Computed values

r²SCAN gives HfTaV2Ge2 [P4mm] a hafnium 5d density of states at the Fermi energy per eV per hafnium atom of 0.44, a tantalum 5d density of states at the Fermi energy per eV per tantalum atom of 0.62, a vanadium 3d density of states at the Fermi energy per eV per vanadium atom of 0.56, a germanium 4s density of states at the Fermi energy per eV per germanium atom of 0.004 and a germanium 4p density of states at the Fermi energy per eV per germanium atom of 0.062.
r²SCAN+SOC gives C22H28N2O4 [P-1] a hole-band spin splitting of 0.00 meV, a valence-band spin-splitting constant of 0.00 eV Å, a conduction-electron spin splitting of 0.00 meV and a spin-splitting coefficient α for conduction electrons of 0.00 eV Å.